V₂MoO₈ (Cmm2, #35), +2% uniaxial strain along [100], other dimensions held | r²SCAN | calculated lowest direct bandgap: 1.662 eV
ordered Ga₀.₄Al₀.₆P₀.₈As₀.₂ (Imm2, #44), +1.2% biaxial strain in the (010) plane | TASK | calculated lowest direct bandgap: 2.343 eV
TiRuAl₂ (F4̄3m, #216) | LDA | calculated lowest direct bandgap: 0.498 eV
ScAs₃Se₂Te₄ (R3m, #160) | LDA | calculated lowest direct bandgap: 0.396 eV
LaH₂I (R3̄m, #166), +4.5% shear strain between [11-20] and [1-100] | HSE06+D3(BJ) | calculated lowest direct bandgap: 3.264 eV | total energy per atom referenced to zero strain: 5.085 meV per atom | shear stress: 1.852 GPa
Sr₂AgAs (Fm3̄m, #225), on the lattice of Ba2AgAs | LDA (remark: doubtful: the gap is so narrow that the bands may be crossed or inverted) | calculated lowest direct bandgap: 0.047 eV
MgCdHg₄Te₆ (P3m1, #156), +1.5% biaxial strain in the (0001) plane, other dimensions held | MN15 | calculated lowest direct bandgap: 1.089 eV
C₄O₆ (P2₁/c, #14), at 4 GPa | HSE06+D3(BJ) | calculated lowest direct bandgap: 5.354 eV